Simulation summary

According to hybrid DFT (HSE06), Au₂CuSbSe₄ [I4̄2m, #121] (pressure: 0.5 GPa) has a calculated energy band gap of 0.00 eV. At the PET-OMAD-S (machine-learned potential) level, Br₂Rb [I4/mmm, #139] shows a lowest optical phonon frequency at Γ (imaginary shown as negative) of 15.10 1/cm.